Calculated properties

| formula | symmetry | method | intensity reflection coefficient at 450 nm [%] | intensity reflection coefficient at 550 nm [%] | intensity reflection coefficient at 633 nm [%] | intensity reflection coefficient at 650 nm [%] |
|---|---|---|---|---|---|---|
| LaPd3Au9 | C2/m | r²SCAN | 51 | 56 | 56 | 56 |